Calculated properties

STHs (O-O peroxide defect, q = +2) in a-In-Zn-O (In/Zn = 1/3), on atoms within a few Å of an O site at the VBM, initial O–Zn bond lengths 1.93, 1.96, 1.97 and 2.01 Å | DD-PBE0 (remark: a learned potential made the glass; not checked against measurements, and a related check on crystals missed; one site in one model) | E_CBM - E(+2/0): 1.73 eV | E(+2/0) - E_VBM: 0.95 eV
BH3/Ru(10-15) adsorption system | detailed balance with unit sticking on RPBE//rev-vdW-DF2 (remark: the same calculation in rev-vdW-DF2 missed its lab check on binding energies) | log10 of the desorption rate constant in s⁻¹ at 200 °C: -8.1 | log10 of the desorption rate constant in s⁻¹ at 300 °C: -3.8 | log10 of the desorption rate constant in s⁻¹ at 400 °C: -0.9
the gas-phase reaction Ir(acac)(C4H6) → Ir(C4H6) + acac, C4H6: butadiene, acac: acetylacetonato | ωB97M-V//PBE0-D3(BJ) (remark: not checked against measurements) | BDE_298: 500.0 kJ/mol | ΔG_r at 298 K and 1 bar: 433 kJ/mol | ΔG_r at 500 K and 1 bar: 387 kJ/mol | ΔG_r at 700 K and 1 bar: 341 kJ/mol
gas-phase ion-pair formation e⁻ + Co(allyl) → Co⁺ + allyl⁻ + e⁻ | CCSD(T)//ωB97X-D3(BJ) (remark: not checked against measurements) | reaction threshold energy from thermochemistry at 0 K: 9.09 eV